formula  system  method  remark  result
amorphous In-Ga-O with In:Ga = 3:1  O atom (bonded to 4 In; 2.64 Å from the defect) at interstitial H (charge -1; as H on metal; nearest metals In at 1.9 Å, In at 2.0 Å, In at 3.2 Å, In at 3.4 Å and In at 3.5 Å)  LAK on r2SCAN geometries  such values missed their lab check; a learned potential made the glass; usually not the lowest form at this charge  ¹⁷O quadrupole coupling constant (C_Q) 2.18 MHz
amorphous In2O3  O atom (bonded to 3 In; 2.60 Å from the defect) at an O vacancy holding two H (charge 0; as two H on metals; the missing O was bonded to 4 In; nearest metals In at 2.0 Å, In at 2.1 Å, In at 2.9 Å, In at 3.2 Å and In at 3.6 Å)  r2SCAN  such values missed their lab check; a learned potential made the glass; the structure isn't a minimum in HSE06  ¹⁷O quadrupole coupling constant (C_Q) 5.23 MHz; EFG asymmetry parameter η 0.63
amorphous In-Ga oxide (In:Ga = 1:1)  O atom (bonded to 1 In and 2 Ga at 1.89 to 2.03 Å), defect-free, quenched sample 3  HSE06 on r2SCAN geometries  such values missed their lab check; a learned potential made the glass  ¹⁷O quadrupole coupling constant (C_Q) 6.54 MHz
amorphous In-Zn-O with In:Zn = 1:3  O atom (bonded to 2 In and 2 Zn; 3.10 Å from the defect) at an O vacancy (charge +2; the missing O was bonded to 1 In and 3 Zn; nearest metals Zn at 2.0 Å, Zn at 2.3 Å, In at 2.6 Å, Zn at 2.7 Å and Zn at 3.3 Å)  r2SCAN  such values missed their lab check; a learned potential made the glass  ¹⁷O quadrupole coupling constant (C_Q) 1.29 MHz; EFG asymmetry parameter η 0.58
amorphous In-Ga-Zn-O (In:Ga:Zn = 1:2:1)  O atom (bonded to 2 Ga and 2 Zn; 3.75 Å from the defect) at interstitial H (charge +1; as a hydroxyl; nearest metals Ga at 2.4 Å, Ga at 2.4 Å, Ga at 2.7 Å, Ga at 2.8 Å and Ga at 3.2 Å)  HSE06 on r2SCAN geometries  such values missed their lab check; a learned potential made the glass; includes a lasting rearrangement of the glass  ¹⁷O quadrupole coupling constant (C_Q) 4.16 MHz
amorphous In-Ga-Zn oxide (In:Ga:Zn = 3:1:2)  O atom (bonded to 4 In; 3.05 Å from the defect) at interstitial H (charge -1; as H on metal; nearest metals Zn at 1.7 Å, In at 1.9 Å, Ga at 2.4 Å, Zn at 3.2 Å and In at 3.3 Å)  r2SCAN  such values missed their lab check; a learned potential made the glass; usually not the lowest form at this charge  ¹⁷O quadrupole coupling constant (C_Q) 2.41 MHz; EFG asymmetry parameter η 0.74
amorphous In-Ga-Zn-O (In:Ga:Zn = 5:1:6)  O atom (bonded to 1 In and 3 Zn; 3.56 Å from the defect) at an O vacancy holding two H (charge 0; as two H on metals; the missing O was bonded to 2 In and 1 Ga; nearest metals Ga at 1.8 Å, In at 2.1 Å, Zn at 3.0 Å, In at 3.2 Å and Zn at 3.4 Å)  r2SCAN  such values missed their lab check; a learned potential made the glass; includes a lasting rearrangement of the glass  ¹⁷O quadrupole coupling constant (C_Q) 1.72 MHz; EFG asymmetry parameter η 0.82
amorphous In-Ga-O with In:Ga = 2:1  O atom (bonded to 3 In and 1 Ga; to 2 In and 1 Ga without the defect; 2.83 Å from the defect) at an O vacancy holding one H (charge +1; as H on metal; the missing O was bonded to 3 In and 1 Ga; nearest metals In at 2.1 Å, Ga at 2.1 Å, In at 2.4 Å, In at 2.6 Å and In at 3.3 Å)  LAK on r2SCAN geometries  such values missed their lab check; a learned potential made the glass  ¹⁷O quadrupole coupling constant (C_Q) 4.22 MHz